Computed values

* Li3Zn4SbS8 (P-4), (110) facet: r²SCAN ionization potential 5.9 eV
* K2Sc6Te9 (P-3m1), (10-10) facet: r2SCAN+rVV10 ionization potential 4.1 eV
* Ba10Ni5Ta4O30 (R-3m), (0001) facet, nonmagnetic calculation: r2SCAN+U ionization potential 4.5 eV
* yttrium oxyborate (Pnma), (110) facet: r²SCAN ionization potential 6.0 eV
* KGdN2H2 (R-3m), (10-14) facet: r²SCAN ionization potential 2.6 eV
* Al3SbAs2 (Imm2), (010) facet: r2SCAN+rVV10 ionization potential 5.4 eV
* RbTlGaAlS4 (C2/c), (001) surface: r²SCAN ionization potential 5.8 eV
* Mg7TeI12 (R-3), (11-20) facet: r2SCAN+rVV10 ionization potential 6.4 eV
* Zn3Ge2Se4S3 (C2221), (011) facet: r²SCAN ionization potential 6.2 eV
* NbBO4 (I41/amd), (101) facet: r²SCAN ionization potential 7.4 eV
* sodium yttrium sulfide (R-3m), (10-14) facet: r2SCAN+rVV10 ionization potential 5.4 eV
* Cu2Mo4O13 (P-1), (010) facet: r²SCAN ionization potential 6.6 eV